DFT results

VASP (PBE) predicts that the negatively charged NV center in cubic SiC with Sn at one side site and two back sites and strain components of +2%, +2% and −1% has a zero-field splitting D of 1501 MHz, an A_iso(¹³C, C1) of 94.6 MHz and a dipolar part b of the ¹³C hyperfine tensor at C1 of 18.0 MHz.
Our DFT code (PBE, 216 sites) gives the NV⁻ center in diamond with Si at the cap site a zero-field splitting D of 2148 MHz, a non-axial zero-field splitting parameter E of 245 MHz, an A_iso(¹³C, C1) of 120 MHz and a dipolar part b of the ¹³C hyperfine tensor at C1 of 29.6 MHz.
VASP (PBE) gives VV⁰ with Sn at a back site in 3C-SiC strained by (−2%, +1%, −0.5%) a zero-field splitting D of 1572 MHz and a non-axial zero-field splitting parameter E of 29.9 MHz.